First-principles data

compound & space group & functional & result \\
\hline
CoV$_3$Sb$_2$(PO$_4$)$_6$ & No. 1 & r²SCAN+U & Sb 5p PDOS per atom integrated over occupied states 1.3; DOS-weighted average of E − E$_{VBM}$ over occupied Sb 5p states -5.74 eV; P 3p PDOS per atom integrated over occupied states 1.0; DOS-weighted average of E − E$_{VBM}$ over occupied P 3p states -6.77 eV; O 2p PDOS per atom integrated over occupied states 5.0; DOS-weighted average of E − E$_{VBM}$ over occupied O 2p states -4.70 eV \\
CsKTl$_2$Cl$_4$ & No. 10 & r²SCAN+rVV10 & Tl 6p PDOS per atom integrated over occupied states 0.7; Cl 3p PDOS per atom integrated over occupied states 5.6; DOS-weighted average of E − E$_{VBM}$ over occupied Cl 3p states -1.71 eV \\
Rb$_3$NaTh$_2$Te$_6$ & No. 12 & r²SCAN+rVV10 & ΔH$_f$ -1.41 eV atom⁻¹ \\
Na$_2$Zn(SeO$_4$)$_2$·2H$_2$O & No. 2 & r2SCAN & m$_e$* at 10° from [011] 0.50 mₑ; m$_e$* at 18° from [101] 0.51 mₑ; m$_e$* at 12° from [110] 0.53 mₑ \\
HoMnGe & No. 62 & r2SCAN & density of states at the Fermi energy 0.82 per eV per atom \\
RbInBr$_6$ & No. 1 & HSE06 & calculated smallest direct band-gap energy E$_g$,dir 3.24 eV; calculated E$_{gap}$ with SO coupling 3.11 eV \\
Sr6CoRu2O12 & C2/m & r²SCAN+U shifted to the HSE06 gap & calculated onset energy in excess of the band gap E$_g$ 0.02 eV; direct absorption edge (α = 10 μm⁻¹) 1.83 eV; direct optical absorption coefficient α at λ = 589 nm 5.6 per μm; ideal solar cell efficiency η (thickness L = 0.5 μm, direct absorption) 27.6 % \\
K$_2$WF$_6$ & No. 136 & r²SCAN+U shifted to the HSE06 gap & real part of the refractive index at 589 nm with the electric field perpendicular to c 1.46; refractive index n in the crystallographic c direction at λ = 589 nm 1.47 \\
SrCu$_6$Sb$_2$ & No. 123 & r2SCAN & density of states at the Fermi energy 0.32 per eV per atom \\
BaAu$_2$As$_4$ & No. 70 & r²SCAN+rVV10 & main component V$_{zz}$ of the EFG tensor at Ba -3.95 ×10²¹ V/m²; η of the EFG at Ba 0.35; magnitude of e²qQ/h at the Ba site 22.5 MHz; highest Ba NQR frequency 11.5 MHz; main component V$_{zz}$ of the EFG tensor at As -16.7 ×10²¹ V/m²; η of the EFG at As 0.55 \\
Ca$_2$AgZn$_3$Ge$_4$ & No. 115 & r2SCAN & density of states at the Fermi energy 0.25 per eV per atom \\
Y3Ag2Ga & P4/mmm & r2SCAN & unscreened plasma frequency 3.50 eV; r.m.s. Fermi speed 4.44 ×10⁵ m/s; ρ·λ 19.1 ×10⁻¹⁶ Ω m²; lowest Drude plasma frequency 3.06 eV; plasma frequency along the direction where it is highest 3.70 eV; product of bulk resistivity and mean free path (ρ$_{0λ}$) along the optimal axis 17.4 ×10⁻¹⁶ Ω m² \\